DFT results

Q: What does HSE06 give for trigonal LiAs5O12 (P-31m, trigonal)?
A: The density is 5.11 g/cm³.

Q: What does r²SCAN give for monoclinic Sr5Cr3Ru3O17 (Cm, monoclinic)?
A: The largest atomic moment is 2.12 μB and the magnetisation is 0.00 T.

Q: What does HSE06 give for orthorhombic Li4CuNCl2 (Immm, orthorhombic)?
A: The volume is 15.6 Å³ per atom.

Task: estimate the r2SCAN+U result for tetragonal Ca2FeClF6 (P4/mmm, tetragonal).
Answer: calculated band gap 2.72 eV

Q: What does r2SCAN+D4 give for triclinic (C6O2Cl4)(Cl2) (P-1, triclinic)?
A: The volume is 18.6 Å³ per atom.

Task: estimate the r²SCAN result for orthorhombic YTiB4 (Pbam, orthorhombic).
Answer: density 4.70 g/cm³, energy above competing phases 116 meV/atom, cohesive energy 6.35 eV/atom and states at Fermi level 0.35 per eV per atom

Task: estimate the r²SCAN result for MnCo2H3 (Immm).
Answer: largest atomic moment 2.97 μB, magnetisation 0.00 T, size of the spin polarisation at Fermi level 0.0 % and lead of parallel spins over the best other order -5 meV per magnetic atom

Task: estimate the r²SCAN result for monoclinic MnFeSiN3 (Cc, monoclinic).
Answer: largest altermagnetic splitting 0.24 eV, mean altermagnetic splitting 0.052 eV and lead of the best altermagnetic order over the best other 3.1 meV per magnetic atom

Task: estimate the r2SCAN+U result for monoclinic Na2Cr2TcO6 (Cm, monoclinic) (remark: the magnetic order is undecided).
Answer: largest atomic moment 2.41 μB, magnetisation 0.28 T and lead of parallel spins over the best other order -65 meV per magnetic atom

Q: What does r²SCAN give for orthorhombic CsPd3TlPb4 (Pmmm, orthorhombic)?
A: The energy of formation is -0.14 eV per atom.

Task: estimate the PBE result for orthorhombic InTaO4 (indium tantalate) (Cmcm, orthorhombic).
Answer: energy of formation -2.21 eV per atom

Task: estimate the PBE result for tetragonal MnRhIr2 (P4/mmm, tetragonal).
Answer: density 16.36 g/cm³, energy above competing phases 8 meV/atom, cohesive energy 6.24 eV/atom and states at Fermi level 0.88 per eV per atom